Simulation summary

| crystal | system | functional | remark | result |
|---|---|---|---|---|
| the reaction RuO2* → RuO* + O* on Ru(0001) precovered with 5.9 I per nm² | 1.02 nm² cell | rev-vdW-DF2 | this method missed its lab check on clean surfaces' barriers; the barrier may be too high, as the path starts above the reactants' lowest state | energy barrier for the surface reaction from the adsorbed initial state 0.37 eV; reverse activation barrier from the separately adsorbed products 0.91 eV; ΔE_TS relative to the clean surface (gas-phase reference for both) 1.18 eV |
| MoOBr₃(ads) → MoBr₃(ads) + O(ads) on Si-terminated tetragonal MoSi₂(112) | - | rev-vdW-DF2 | this method missed its lab check; the saddle has no imaginary mode on a rigid slab; the saddle is mainly another motion than the bond's breaking; further bonds break past the saddle | energy barrier for the surface reaction from the adsorbed initial state 0.15 eV |
| the reaction Mo((CH3)3CN)2(N(CH3)2)2* → Mo((CH3)3CN)2(N(CH3)2)* + N(CH3)2* on Mo(110) precovered with 3.4 N(CH3)2 per nm² | 1.75 nm² cell | r2SCAN+rVV10//rev-vdW-DF2 | the same calculation in rev-vdW-DF2 missed its lab check on clean surfaces' barriers | energy barrier for the surface reaction from the adsorbed initial state 0.28 eV; energy of the activated complex relative to the reactant in the gas phase -0.41 eV |
| CH₃CHCH₂(ads) → CH₂CHCH₂(ads) + H(ads) on Rh(111) at a CO precoverage of 9.9 nm⁻² | lateral cell area: 1.01 nm² | rev-vdW-DF2 | this method missed its lab check on clean surfaces' barriers | energy barrier for the surface reaction from the adsorbed initial state 0.30 eV; reverse activation barrier from the separately adsorbed products 0.49 eV; ΔE_TS relative to the clean surface (gas-phase reference for both) 0.79 eV |
| C₂H₅* dissociation into CH₃* and CH₂* on Ir(211) | - | r2SCAN+rVV10//rev-vdW-DF2 | the same calculation in rev-vdW-DF2 missed its lab check | energy barrier for the surface reaction from the adsorbed initial state 1.03 eV |
| the reaction HCO* → CH* + O* on Si-terminated C49-TiSi2(021) (axes a < c < b) | - | rev-vdW-DF2 | this method missed its lab check | energy barrier for the surface reaction from the adsorbed initial state 0.31 eV |
| reaction Al(Me-amd)(CH3)* → Al(Me-amd)* + CH3* on Al-terminated θ-CuAl2(001) precovered with 8.2 N per nm² | 1.46 nm² cell, Me-amd: N,N'-dimethylacetamidinate | r2SCAN+rVV10//rev-vdW-DF2 | the same calculation in rev-vdW-DF2 missed its lab check on clean surfaces' barriers; the surface itself rearranges; the saddle has no imaginary mode on a rigid slab; the search may have missed a lower arrangement of the layer; may include a further rebuilding of the surface | energy barrier for the surface reaction from the adsorbed initial state 1.48 eV; reverse activation barrier from the separately adsorbed products 0.29 eV |